Computed values

We ran HSE06 on NbZrN2 (space group P-6m2) (on the lattice of HfZrN2) and found that its calculated VBM–CBM gap is 0.00 eV.

We ran HISS on tetragonal TiFe2CoNi (space group P4mm) (in the MnFe2CoNi lattice) and found that its calculated VBM–CBM gap is 0.00 eV.

We ran HSE06+D3 on H3PO4 (space group Cm) (at 2 GPa) and found that its calculated VBM–CBM gap is 7.96 eV.

We ran HSE06 on monoclinic Zr2WCo3AlGe2 (space group Pm) and found that its calculated VBM–CBM gap is 0.00 eV.

We ran HSEsol on scheelite zirconium germanate (-1.5% isotropic strain within the (001) plane) and found that its calculated VBM–CBM gap is 5.83 eV.

We ran evGW0@PBEsol on Al2Hf2O7 (space group C2/m) and found that its calculated VBM–CBM gap is 5.74 eV.

We ran DD-PBE0 on monoclinic C10H10Br6IN2P (space group C2/m) and found that its calculated VBM–CBM gap is 2.52 eV.

We ran r²SCAN+rVV10 on Mn2Co3NiAu2N (space group Fmm2) (-1.5% biaxial strain in the (001) plane) and found that its calculated VBM–CBM gap is 0.00 eV.